Relaxed structures from a DFT study of the recoil ejection of GeCl3 from the surface of initially bare Ge(100), with buckled dimers (p(2×2)), then modified (added Cl: 9.4 per nm²)

They can include metastable forms, forms that only their symmetry keeps from distorting, and reference structures, such as a clean host or a free molecule. Many lattices were held, and may come from another functional. Learned potentials proposed many of the starting structures, and made any amorphous part.

A slab (12 Cl, 56 Ge and 16 H atoms), relaxed in r2SCAN with the first 32 atoms held:
84
Lattice="11.3135 0 0 0 11.3135 0 0 0 27.1" pbc="T T F"
H 3.683 0.842 2.007
H 9.322 0.855 2
H 4.815 1.974 2.007
H 10.459 1.992 2
H 0.855 3.665 2
H 6.498 3.683 2.007
H 1.992 4.802 2
H 7.63 4.815 2.007
H 3.665 6.511 2
H 9.34 6.498 2.007
H 4.802 7.649 2
H 10.472 7.63 2.007
H 0.842 9.34 2.007
H 6.511 9.322 2
H 1.974 10.472 2.007
H 7.649 10.459 2
Ge 2.828 0 2.938
Ge 8.485 0 2.938
Ge 0 2.828 2.938
Ge 5.657 2.828 2.938
Ge 2.828 5.657 2.938
Ge 8.485 5.657 2.938
Ge 0 8.485 2.938
Ge 5.657 8.485 2.938
Ge 1.414 1.414 4.353
Ge 7.071 1.414 4.353
Ge 4.243 4.243 4.353
Ge 9.899 4.243 4.353
Ge 1.414 7.071 4.353
Ge 7.071 7.071 4.353
Ge 4.243 9.899 4.353
Ge 9.899 9.899 4.353
Ge 2.804 8.52 5.693
Ge 5.662 -0.001 5.798
Ge 11.308 0.003 5.769
Ge 2.811 2.845 5.76
Ge 8.512 2.819 5.781
Ge 11.293 5.627 5.805
Ge 5.688 5.656 5.77
Ge 8.478 8.472 5.765
Ge 4.232 7.153 7.049
Ge 1.406 9.875 7.142
Ge 9.937 1.418 7.237
Ge 4.223 1.451 7.173
Ge 1.414 4.215 7.245
Ge 7.13 4.244 7.215
Ge 9.81 7.012 7.211
Ge 7.089 9.862 7.222
Ge 2.871 5.759 8.47
Ge 11.289 8.41 8.507
Ge 2.825 11.296 8.528
Ge 5.626 2.898 8.591
Ge 5.62 8.441 8.597
Ge 8.495 11.308 8.631
Ge 0.06 2.761 8.764
Ge 8.493 5.62 8.813
Ge 4.602 4.773 9.863
Ge 6.406 6.526 9.943
Ge 10.026 9.902 9.947
Ge 7.041 1.452 9.964
Ge 1.459 7.102 9.968
Ge 4.265 9.942 9.966
Ge 1.511 1.253 10.171
Ge 10.092 4.27 10.246
Cl 8.822 8.588 11.193
Ge 2.436 8.961 11.208
Ge 5.297 0.398 11.315
Ge 8.424 2.849 11.402
Ge 0.569 10.617 11.352
Ge 0.761 5.306 11.481
Ge 3.289 1.851 11.8
Ge 3.122 4.274 11.799
Cl 6.182 7.153 12.014
Cl 6.83 3.798 12.548
Cl 9.455 1.568 12.785
Cl 3.053 8.487 13.211
Cl 6.068 11 13.196
Cl 11.284 10.398 13.416
Cl 9.161 5.96 13.634
Cl 3.684 5.036 13.742
Cl 2.701 1.126 13.752
Ge 11.282 5.635 13.801
Cl 0.247 3.734 14.765
Cl 0.655 7.104 15.187
